Formula	System	Functional	Remark	Result
amorphous Si3N4 with 4.3 NH2 and 4.3 NH per nm²	HfCl4 adsorbed on a full inhibitor layer of acetylacetone (enol) (bound by Hacac + NH2* → C5H7O2* + NH3; 3.4 per nm²), less one molecule per cell,, 1.16 nm² cell	transition-state theory on HSE06-D3(BJ)//r2SCAN+rVV10	not checked against measurements; one patch of a glass that a learned potential made; the slab has a lower form; with estimated vibrations	Arrhenius parameter Ea of molecular desorption at 250 °C 1.53 eV; common logarithm of k_des in s⁻¹ for the molecularly adsorbed species leaving intact at 150 °C 0.5; common logarithm of k_des in s⁻¹ for the molecularly adsorbed species leaving intact at 250 °C 4.0; common logarithm of k_des in s⁻¹ for the molecularly adsorbed species leaving intact at 350 °C 6.4
bare W(110)	butanoic acid adsorbed, 1.13 nm² cell	transition-state theory on rev-vdW-DF2//r2SCAN+rVV10	this method missed its lab check on desorption; the adsorbed molecule has a nearly broken bond	Arrhenius parameter Ea of molecular desorption at 250 °C 1.91 eV; common logarithm of k_des in s⁻¹ for the molecularly adsorbed species leaving intact at 150 °C -3.9; common logarithm of k_des in s⁻¹ for the molecularly adsorbed species leaving intact at 250 °C 0.5; common logarithm of k_des in s⁻¹ for the molecularly adsorbed species leaving intact at 350 °C 3.4; common logarithm of k_des in s⁻¹ for the molecularly adsorbed species leaving intact at 450 °C 5.5
amorphous SiO₂ with 4.1 OH per 100 Å² of surface	tricarbonyl(2,3-dimethylbutadiene)ruthenium adsorbed on a full inhibitor layer of butylphosphonic acid (bound by BuPO3H2 + OH* → PC4H10O3* + H2O; 3.4 per nm²), less one molecule per cell,, lateral cell area: 1.45 nm²	transition-state theory on ωB97M-V//r2SCAN+rVV10	not checked against measurements; one patch of a glass that a learned potential made; the slab has a lower form; with estimated vibrations	Arrhenius parameter Ea of molecular desorption at 250 °C 0.82 eV; common logarithm of k_des in s⁻¹ for the molecularly adsorbed species leaving intact at 150 °C 8.7; common logarithm of k_des in s⁻¹ for the molecularly adsorbed species leaving intact at 250 °C 10.6; common logarithm of k_des in s⁻¹ for the molecularly adsorbed species leaving intact at 350 °C 11.8
amorphous Al₂O₃ with 7.2 OH per 100 Å² of surface	dicarbonyl(methylcyclopentadienyl)(nitrosyl)molybdenum adsorbed on a full inhibitor layer of acetic acid (bound by AcOH + OH* → C2H3O2* + H2O; 5.4 per nm²), less one molecule per cell,, lateral cell area: 1.11 nm²	transition-state theory on r2SCAN+rVV10	not checked against measurements; one patch of a glass that a learned potential made; the reference layer relaxed to a lower form; the slab has a lower form; with estimated vibrations	Arrhenius parameter Ea of molecular desorption at 250 °C 0.78 eV; log10 of the pre-exponential factor for molecular desorption in s⁻¹ at 250 °C 17.9; common logarithm of k_des in s⁻¹ for the molecularly adsorbed species leaving intact at 150 °C 8.6; common logarithm of k_des in s⁻¹ for the molecularly adsorbed species leaving intact at 250 °C 10.4; common logarithm of k_des in s⁻¹ for the molecularly adsorbed species leaving intact at 350 °C 11.6
bare molybdenum(110)	phenylphosphonic acid adsorbed, lateral cell area: 1.12 nm²	transition-state theory on r2SCAN+rVV10	-	Arrhenius parameter Ea of molecular desorption at 250 °C 4.30 eV; log10 of the pre-exponential factor for molecular desorption in s⁻¹ at 250 °C 20.1; common logarithm of k_des in s⁻¹ for the molecularly adsorbed species leaving intact at 150 °C -31.2; common logarithm of k_des in s⁻¹ for the molecularly adsorbed species leaving intact at 250 °C -21.4; common logarithm of k_des in s⁻¹ for the molecularly adsorbed species leaving intact at 350 °C -14.7; common logarithm of k_des in s⁻¹ for the molecularly adsorbed species leaving intact at 450 °C -10.0
amorphous HfO2 with 6.7 OH per nm²	MoCl5 adsorbed on a full inhibitor layer of ethanol (bound by EtOH + OH* → C2H5O* + H2O; 5.9 per nm²), 1.19 nm² cell	transition-state theory on optB88-vdW//r2SCAN+rVV10	not checked against measurements; one patch of a glass that a learned potential made; with estimated vibrations	Arrhenius parameter Ea of molecular desorption at 400 °C 0.77 eV; common logarithm of k_des in s⁻¹ for the molecularly adsorbed species leaving intact at 250 °C 9.1; common logarithm of k_des in s⁻¹ for the molecularly adsorbed species leaving intact at 400 °C 10.8; common logarithm of k_des in s⁻¹ for the molecularly adsorbed species leaving intact at 550 °C 11.8
hydroxylated (1̄11) surface of monoclinic ZrO₂, with 4.5 bridging OH groups per nm²	MoO2Cl2 adsorbed on a full inhibitor layer of acetylacetone (enol) (bound by Hacac + OH* → C5H7O2* + H2O; 3.0 per nm²), less one molecule per cell,, lateral cell area: 1.33 nm²	transition-state theory on optB88-vdW//r2SCAN+rVV10	not checked against measurements; the reference layer relaxed to a lower form; with estimated vibrations	Arrhenius parameter Ea of molecular desorption at 400 °C 1.30 eV; common logarithm of k_des in s⁻¹ for the molecularly adsorbed species leaving intact at 250 °C 6.1; common logarithm of k_des in s⁻¹ for the molecularly adsorbed species leaving intact at 400 °C 8.9; common logarithm of k_des in s⁻¹ for the molecularly adsorbed species leaving intact at 550 °C 10.7
amorphous TiO₂ with 4.1 OH per 100 Å² of surface	HfCl4 adsorbed on a full inhibitor layer of butylphosphonic acid (bound by BuPO3H2 + OH* → PC4H10O3* + H2O; 3.4 per nm²), less one molecule per cell,, lateral cell area: 1.46 nm²	transition-state theory on ωB97M-V//r2SCAN+rVV10	not checked against measurements; a better pose may have been missed; one patch of a glass that a learned potential made; the reference layer relaxed to a lower form; with estimated vibrations	Arrhenius parameter Ea of molecular desorption at 250 °C 1.45 eV; common logarithm of k_des in s⁻¹ for the molecularly adsorbed species leaving intact at 150 °C -0.1; common logarithm of k_des in s⁻¹ for the molecularly adsorbed species leaving intact at 250 °C 3.2; common logarithm of k_des in s⁻¹ for the molecularly adsorbed species leaving intact at 350 °C 5.5
bare ruthenium(0001)	bis(cyclopentadienyl)dimethylhafnium adsorbed on a full inhibitor layer of pyridine (bound by pyridine → pyridine*; 2.5 per nm²), less one molecule per cell,, lateral cell area: 1.57 nm²	transition-state theory on r2SCAN+rVV10	not checked against measurements; with estimated vibrations	Arrhenius parameter Ea of molecular desorption at 250 °C 1.82 eV; log10 of the pre-exponential factor for molecular desorption in s⁻¹ at 250 °C 20.3; common logarithm of k_des in s⁻¹ for the molecularly adsorbed species leaving intact at 150 °C -1.4; common logarithm of k_des in s⁻¹ for the molecularly adsorbed species leaving intact at 250 °C 2.8; common logarithm of k_des in s⁻¹ for the molecularly adsorbed species leaving intact at 350 °C 5.6
bare Cu(111)	RuO4 adsorbed on a full inhibitor layer of HCOOH (bound by HCOOH → CHO2* + ½ H2; 6.7 per nm²), less one molecule per cell,, 1.48 nm² cell	transition-state theory on rev-vdW-DF2//r2SCAN+rVV10	not checked against measurements; with estimated vibrations	Arrhenius parameter Ea of molecular desorption at 250 °C 1.72 eV; common logarithm of k_des in s⁻¹ for the molecularly adsorbed species leaving intact at 150 °C -3.5; common logarithm of k_des in s⁻¹ for the molecularly adsorbed species leaving intact at 250 °C 0.4; common logarithm of k_des in s⁻¹ for the molecularly adsorbed species leaving intact at 350 °C 3.1
Cu₂O(100) with a bridging OH density of 5.6 nm⁻², as a model of the native oxide on Cu	Mo(C6H6)2 adsorbed, lateral cell area: 1.43 nm²	transition-state theory on rev-vdW-DF2//r2SCAN+rVV10	not checked against measurements; a structure isn't fully relaxed	Arrhenius parameter Ea of molecular desorption at 250 °C 0.61 eV; common logarithm of k_des in s⁻¹ for the molecularly adsorbed species leaving intact at 150 °C 9.2; common logarithm of k_des in s⁻¹ for the molecularly adsorbed species leaving intact at 250 °C 10.7; common logarithm of k_des in s⁻¹ for the molecularly adsorbed species leaving intact at 350 °C 11.6; common logarithm of k_des in s⁻¹ for the molecularly adsorbed species leaving intact at 450 °C 12.2
clean C54-TiSi₂(001) surface	MoCl5 adsorbed on a full inhibitor layer of butanal (bound by butanal → C4H7O* + H*; 3.8 per nm²), less one molecule per cell,, lateral cell area: 1.57 nm²	transition-state theory on rev-vdW-DF2//r2SCAN+rVV10	not checked against measurements; a better pose may have been missed; the slab has a lower form; with estimated vibrations	Arrhenius parameter Ea of molecular desorption at 400 °C 1.58 eV; common logarithm of k_des in s⁻¹ for the molecularly adsorbed species leaving intact at 250 °C 4.1; common logarithm of k_des in s⁻¹ for the molecularly adsorbed species leaving intact at 400 °C 7.5; common logarithm of k_des in s⁻¹ for the molecularly adsorbed species leaving intact at 550 °C 9.7
amorphous WO₃ surface bearing 4.1 OH groups per square nanometer, a model of the native oxide on W metal	(cyclopentadienyl)tris(dimethylamido)hafnium adsorbed, lateral cell area: 1.46 nm²	transition-state theory on optB88-vdW//r2SCAN+rVV10	not checked against measurements; one patch of a glass that a learned potential made	Arrhenius parameter Ea of molecular desorption at 250 °C 1.69 eV; common logarithm of k_des in s⁻¹ for the molecularly adsorbed species leaving intact at 150 °C 1.4; common logarithm of k_des in s⁻¹ for the molecularly adsorbed species leaving intact at 250 °C 5.3; common logarithm of k_des in s⁻¹ for the molecularly adsorbed species leaving intact at 350 °C 7.9; common logarithm of k_des in s⁻¹ for the molecularly adsorbed species leaving intact at 450 °C 9.8
bare TiN(100)	MoOCl4 adsorbed on a full inhibitor layer of aniline (bound by aniline → C6H6N* + ½ H2; 4.5 per nm²), less one molecule per cell,, 1.78 nm² cell	transition-state theory on optB88-vdW//r2SCAN+rVV10	not checked against measurements; with estimated vibrations	Arrhenius parameter Ea of molecular desorption at 400 °C 3.81 eV; common logarithm of k_des in s⁻¹ for the molecularly adsorbed species leaving intact at 250 °C -17.8; common logarithm of k_des in s⁻¹ for the molecularly adsorbed species leaving intact at 400 °C -9.6; common logarithm of k_des in s⁻¹ for the molecularly adsorbed species leaving intact at 550 °C -4.4
bare iridium(111)	MoCl5 adsorbed, lateral cell area: 1.02 nm²	transition-state theory on r2SCAN+rVV10	-	Arrhenius parameter Ea of molecular desorption at 250 °C 4.05 eV; log10 of the pre-exponential factor for molecular desorption in s⁻¹ at 250 °C 19.0; common logarithm of k_des in s⁻¹ for the molecularly adsorbed species leaving intact at 150 °C -29.2; common logarithm of k_des in s⁻¹ for the molecularly adsorbed species leaving intact at 250 °C -20.0; common logarithm of k_des in s⁻¹ for the molecularly adsorbed species leaving intact at 350 °C -13.7; common logarithm of k_des in s⁻¹ for the molecularly adsorbed species leaving intact at 450 °C -9.2